DFT results

Compound; Space group; Method; Result
C₅H₆Br₂N₂O₂; Pnma, No. 62; r2SCAN+rVV10 shifted to the HSE06 gap; "refractive index at long wavelengths 1.74; electronic permittivity 3.03; refractive index at 589 nm 1.77; birefringence at long wavelengths 0.306; birefringence at 589 nm 0.333; Abbe number 36"
HoB6O9(OH)3; R3c; r2SCAN shifted to the HSE06 gap; "refractive index at long wavelengths 1.59; electronic permittivity 2.52; refractive index at 589 nm 1.60; birefringence at long wavelengths 0.029; birefringence at 589 nm 0.030; Abbe number 87"
AgPb4O4Cl; P4/n; r2SCAN+rVV10 shifted to the HSE06 gap; "refractive index at long wavelengths 2.30; electronic permittivity 5.28; refractive index at 589 nm 2.43; birefringence at long wavelengths 0.029; birefringence at 589 nm 0.032; Abbe number 13"
Y2O2(SO4); C2/c; r2SCAN shifted to the HSE06 gap; "refractive index at long wavelengths 1.84; electronic permittivity 3.39; refractive index at 589 nm 1.86; birefringence at long wavelengths 0.052; birefringence at 589 nm 0.056; Abbe number 60"
C₃₀H₃₉N₃O₇; P1, No. 1; r2SCAN+rVV10 shifted to the HSE06 gap; "refractive index at long wavelengths 1.64; electronic permittivity 2.68; refractive index at 589 nm 1.66; birefringence at long wavelengths 0.127; birefringence at 589 nm 0.139; Abbe number 40"
langasite Ba₃Fe₃NbO₁₄Si₂; -; r2SCAN+U shifted to the HSE06 gap; "refractive index at long wavelengths 1.89; electronic permittivity 3.58; refractive index at 589 nm 1.94; birefringence at long wavelengths 0.060; birefringence at 589 nm 0.070; Abbe number 26"
BiO₆Ra₂Ta; C2/m, No. 12; r2SCAN shifted to the HSE06 gap + SOC; "refractive index at long wavelengths 2.25; electronic permittivity 5.04; refractive index at 589 nm 2.34; birefringence at long wavelengths 0.003; birefringence at 589 nm 0.002; Abbe number 15"
BiGaO₃; Pnma, No. 62; r2SCAN shifted to the HSE06 gap; "refractive index at long wavelengths 2.41; electronic permittivity 5.80; refractive index at 589 nm 2.50; birefringence at long wavelengths 0.039; birefringence at 589 nm 0.044; Abbe number 20"
HgO₄W; C2/c, No. 15; r2SCAN shifted to the HSE06 gap; "refractive index at long wavelengths 2.17; electronic permittivity 4.72; refractive index at 589 nm 2.24; birefringence at long wavelengths 0.235; birefringence at 589 nm 0.265; Abbe number 25"
Be₂MgP₂; P3̄m1, No. 164; r2SCAN shifted to the HSE06 gap; "refractive index at long wavelengths 2.93; electronic permittivity 8.57; refractive index at 589 nm 3.14; birefringence at long wavelengths 0.075; birefringence at 589 nm 0.096; onset of direct absorption at 1 per μm 3.80 eV"
FrVTeO6; Imma; r2SCAN shifted to the HSE06 gap; "refractive index at long wavelengths 2.34; electronic permittivity 5.48; refractive index at 589 nm 2.55; birefringence at long wavelengths 0.315; birefringence at 589 nm 0.454; Abbe number 6.8"
FrRb4F5; C2/m; r2SCAN shifted to the HSE06 gap; "refractive index at long wavelengths 1.47; electronic permittivity 2.17; refractive index at 589 nm 1.48; birefringence at long wavelengths 0.003; birefringence at 589 nm 0.003; Abbe number 84"
Cl₆CsK₃Tl₂; C2/m, No. 12; r2SCAN+rVV10 shifted to the HSE06 gap; "refractive index at long wavelengths 1.73; electronic permittivity 2.98; refractive index at 589 nm 1.76; birefringence at long wavelengths 0.011; birefringence at 589 nm 0.012; Abbe number 29"
Br₅ClTl₂U; I4mm, No. 107; r2SCAN+rVV10 shifted to the HSE06 gap; "refractive index at long wavelengths 1.91; electronic permittivity 3.65; refractive index at 589 nm 1.95; birefringence at long wavelengths 0.004; birefringence at 589 nm 0.005; Abbe number 32"
La₂LuO₇Sb; Imma, No. 74; r2SCAN shifted to the HSE06 gap; "refractive index at long wavelengths 1.95; electronic permittivity 3.81; refractive index at 589 nm 1.98; birefringence at long wavelengths 0.008; birefringence at 589 nm 0.009; Abbe number 43"
BiSF; Pnma; r2SCAN+rVV10 shifted to the HSE06 gap; "refractive index at long wavelengths 2.84; electronic permittivity 8.05; refractive index at 589 nm 3.08; birefringence at long wavelengths 0.112; birefringence at 589 nm 0.154; Abbe number 9.1"